Calculated properties

When a neutral silver antisite on the copper site in CuAg<sub>3</sub>Ba<sub>4</sub> (Pmm2) (32-atom cell) is calculated with r2SCAN meta-GGA, the near-Fermi-level density of states (DOS, window half-width ≈ 0.4 eV) is 0.733 states/eV per atom.
When a neutral Pt vacancy (site 3 of 3) in Ca2Pt4Ga3Al (P-4m2) (30-atom cell) is calculated with mBEEF, the near-Fermi-level density of states (DOS, window half-width ≈ 0.4 eV) is 0.415 states/eV per atom.
We ran GGA-PBEsol on a cobalt substitutional on iron (site 2 of 3) in NiFe<sub>5</sub>Hf<sub>6</sub> (C2/m) (1 in 10) and found that its near-Fermi-level density of states (DOS, window half-width ≈ 0.4 eV) is 0.740 states/eV per atom, its degree of spin polarisation around E<sub>F</sub> is 2.25 %, its cell spin magnetic moment is 0.461 Bohr magnetons and its maximum atom-resolved spin moment is 0.337 Bohr magnetons.
When CoCuAl4 (P3m1) is calculated with HSE12, the near-Fermi-level density of states (DOS, window half-width ≈ 0.4 eV) is 0.306 states/eV per atom, the degree of spin polarisation around E<sub>F</sub> is -9.76 % and the maximum atom-resolved spin moment is 1.819 Bohr magnetons.
We ran GGA-PBEsol on NiPdMgO<sub>4</sub> (Imma) and found that its near-Fermi-level density of states (DOS, window half-width ≈ 0.4 eV) is 0.365 states/eV per atom, its degree of spin polarisation around E<sub>F</sub> is 34.43 % and its maximum atom-resolved spin moment is 1.405 Bohr magnetons.
When Zn substituting for Mg (4-fold site) in Ba2Mg3In4Al (C222) (1 in 9) is calculated with r²SCAN+rVV10, the near-Fermi-level density of states (DOS, window half-width ≈ 0.4 eV) is 0.412 states/eV per atom.
When AgSb2F12 (P-1) is calculated with r²SCAN+D3(BJ), the near-Fermi-level density of states (DOS, window half-width ≈ 0.4 eV) is 0.209 states/eV per atom.
When Al<sub>3</sub>PAs<sub>2</sub> (C2/m) is calculated with MGGAC, the near-Fermi-level density of states (DOS, window half-width ≈ 0.4 eV) is 0.250 states/eV per atom.
When HfLu<sub>3</sub>N<sub>4</sub> (Cmmm) is calculated with GGA-PBEsol, the near-Fermi-level density of states (DOS, window half-width ≈ 0.4 eV) is 0.144 states/eV per atom.
We ran HISS on a neutral scandium vacancy defect in InCo<sub>2</sub>Sc (P4/mmm) (32-atom cell) and found that its near-Fermi-level density of states (DOS, window half-width ≈ 0.4 eV) is 0.282 states/eV per atom.
When a strontium substitutional on yttrium in Rh<sub>3</sub>ZrY<sub>2</sub> (P-3m1) (1 in 12) is calculated with OFR2, the near-Fermi-level density of states (DOS, window half-width ≈ 0.4 eV) is 0.585 states/eV per atom.
When a neutral yttrium vacancy defect in YLaP<sub>2</sub> (R-3m) (28-atom cell) is calculated with r2SCAN meta-GGA, the near-Fermi-level density of states (DOS, window half-width ≈ 0.4 eV) is 0.444 states/eV per atom.
When neutral interstitial carbon in GaSc<sub>3</sub> (Pm-3m) (32-atom cell) is calculated with r2SCAN meta-GGA, the near-Fermi-level density of states (DOS, window half-width ≈ 0.4 eV) is 1.161 states/eV per atom.
We ran HSE06 hybrid DFT on SrAu6Ga4 (P-6m2) and found that its near-Fermi-level density of states (DOS, window half-width ≈ 0.4 eV) is 0.292 states/eV per atom.
When SnSTe (I4<sub>1</sub>md) is calculated with r2SCAN meta-GGA, the near-Fermi-level density of states (DOS, window half-width ≈ 0.4 eV) is 0.318 states/eV per atom.
We ran HSE12s on Ta2Nb3Fe (Cm) and found that its near-Fermi-level density of states (DOS, window half-width ≈ 0.4 eV) is 0.842 states/eV per atom, its degree of spin polarisation around E<sub>F</sub> is -3.83 % and its maximum atom-resolved spin moment is 3.429 Bohr magnetons.
When Co substituting for Ir in MgNbIrNi (F-43m) (1 in 8) is calculated with HSE06 hybrid DFT, the near-Fermi-level density of states (DOS, window half-width ≈ 0.4 eV) is 0.633 states/eV per atom.
We ran r2SCAN meta-GGA on a scandium substitutional on zirconium (8-fold site) in Pb<sub>3</sub>Zr<sub>5</sub> (P6<sub>3</sub>/mcm) (1 in 20) and found that its near-Fermi-level density of states (DOS, window half-width ≈ 0.4 eV) is 0.656 states/eV per atom.
We ran HISS on SrRuIrGa2 (I-4m2) and found that its near-Fermi-level density of states (DOS, window half-width ≈ 0.4 eV) is 0.507 states/eV per atom.
When Fe<sub>6</sub>Ta<sub>2</sub>B (Fm-3m) is calculated with HSE06 hybrid DFT, the near-Fermi-level density of states (DOS, window half-width ≈ 0.4 eV) is 0.700 states/eV per atom, the degree of spin polarisation around E<sub>F</sub> is -41.14 % and the maximum atom-resolved spin moment is 2.209 Bohr magnetons.
When a neutral silicon vacancy defect in AlTa<sub>4</sub>Si (P4/mcc) (24-atom cell) is calculated with r²SCAN-L, the near-Fermi-level density of states (DOS, window half-width ≈ 0.4 eV) is 0.622 states/eV per atom.
When a hafnium substitutional on lanthanum (12-fold site) in Sn<sub>5</sub>La<sub>2</sub> (P2/m) (1 in 8) is calculated with HSE06 hybrid DFT (remark: doubtful: this method may have relaxed the cell to another structure than the given one), the near-Fermi-level density of states (DOS, window half-width ≈ 0.4 eV) is 0.397 states/eV per atom.
We ran v2-sregTM on a lead substitutional on gallium in Ga<sub>2</sub>RhSr<sub>6</sub> (P31m) (1 in 6) and found that its near-Fermi-level density of states (DOS, window half-width ≈ 0.4 eV) is 0.739 states/eV per atom.
We ran vdW-DF-C09 on a zinc substitutional on magnesium in GaAuMg<sub>2</sub>Sr (I4mm) (1 in 10) and found that its near-Fermi-level density of states (DOS, window half-width ≈ 0.4 eV) is 0.558 states/eV per atom.